Calculated properties

Crystal	Space group	System	Functional	Remark	Defect formation energy [eV]
Pt1 Ru2 Ta1	P4/mmm	neutral Ta on the Ru site, 32-atom cell, from the pure elements	DFT-PBEsol	-	0.2
Mo4Cr3	P6/mmm	neutral Cr vacancy, 28-atom cell, Cr-rich	DFT-HSE06	doubtful: it includes the strain energy of another functional's geometry	1.7
Mo3 Nb1 W2	Cmmm	neutral Mo on the W site, 36-atom cell, from the pure elements	MACE-MPA-0 (machine-learned potential)	-	0.0
C2 Te1 Y4	P21/m	neutral vacant C site, 28-atom cell, from the pure elements	MACE-MPA-0 (machine-learned potential)	-	1.1
Ag1 Al2 Ti1	I-4m2	neutral N interstitial, 36-atom cell, from the pure elements	DFT-r2SCAN	-	-1.7
Al2 Ca1 Ni3	P6/mmm	neutral vacant Ni site, 36-atom cell, from the pure elements	SevenNet-0 (machine-learned potential)	-	1.4
BaRuSbO6	P312	neutral O vacancy, 27-atom cell, from the pure elements	DFT-r2SCAN	-	3.6
ordered Hf0.5Ti0.5W7	Cmmm	neutral vacant W site (site 2 of 6), 32-atom cell, from the pure elements	DFT-PBEsol	-	4.3
Mo2 Nb5 Ti5	C2/m	neutral vacant Ti site (next to 6 Mo, 6 Nb and 2 Ti), 36-atom cell, from the pure elements	r2SCAN+D3(BJ)-ATM	-	3.1
MoNi2Si2	P4/mbm	neutral Si-on-Mo antisite, 30-atom cell, from the pure elements	DFT-HSE06	doubtful: it includes the strain energy of another functional's geometry	2.4
Cu1 La1 Pd1 Zn1	R3m	neutral Cu on the Pd site, 32-atom cell, from the pure elements	PET-OMat-S (machine-learned potential)	-	1.1
Ga4 In1 Rh1 Y1	P4/mmm	neutral In on the Rh site, 28-atom cell, from the pure elements	DFT-PBEsol	-	3.4
La5 Pd5 Zn2	C2/m	neutral Pd on the Zn site, 36-atom cell, from the pure elements	DFT-PBEsol	-	-0.6
Mg3Zr	P4/mmm	neutral Zr vacancy, 48-atom cell, Zr-rich	MACE-MPA-0 (machine-learned potential)	doubtful: it relaxed to a cell whose proportions differ from the given one's by over 8%	1.6
As1 Hf1 Sb1 Zr1	P-6m2	neutral vacant Hf site, 32-atom cell, from the pure elements	rVV10	doubtful: it includes the strain energy of another functional's geometry	1.6
Au1 Ba1 La1 Te3	P21/m	neutral vacant Te site (next to 2 Ba and 3 La), 24-atom cell, from the pure elements	DFT-r2SCAN	doubtful: it includes the strain energy of another functional's geometry	4.0